{"formula": "Sc2CoIn", "sg": "P4/mmm", "xc": "PBEsol", "energy of formation [eV per atom]": -0.4}
{"formula": "monoclinic BiScO3", "sg": "No. 15", "xc": "r2SCANh", "calculated least direct gap [eV]": 4.11, "calculated band gap with spin-orbit coupling [eV]": 3.67, "density [g/cm³]": 7.31, "energy above competing phases [meV/atom]": 27}